Calculated properties

According to DFT-PBEsol, WNb3 (space group No. 71) (remark: without LO-TO splitting) has an ω_max(Γ) of 240 1/cm.

According to DFT-PBEsol, Al8C2S7O (space group No. 8) (under biaxial strain of -1.5% in the (010) plane) has a directionally averaged hole effective mass (harmonic mean) of 1.048 mₑ, a total energy per atom referenced to zero strain of 2.854 meV per atom and a mean in-plane normal stress in the tension-positive convention of -1.636 GPa.